Simulation summary

Crystal  Case  Theory  Remark  Zinc-67 quadrupolar coupling C_Q [MHz]
InGaZnO4 with an amorphous structure  Zn atom (bonded to 5 O at 1.96 to 2.44 Å), defect-free, quenched sample 3  r2SCAN with semicore states  such values missed their lab check; a learned potential made the glass; the sign means little, as η is near 1  -26.5